1. N3SO2F (Cc), at 1 GPa: PET-OMAD-S+D3(BJ) (machine-learned potential) (remark: without LO-TO splitting) maximum zone-center phonon frequency (no LO-TO splitting) 2294 cm⁻¹
2. CuBC4N4 (P-43m, no. 215), -1.5% [001] uniaxial strain: r²SCAN mean atomic volume 15.6 Å³/atom
3. Sr3CaRh6Mg2 (R3m, no. 160): TPSS (remark: doubtful: it includes the strain energy of another functional's geometry) ΔH_f -0.22 eV per atom
4. K2RhO2F (P-3m1): r2SCAN+D3(BJ) theoretical smallest direct gap 2.191 eV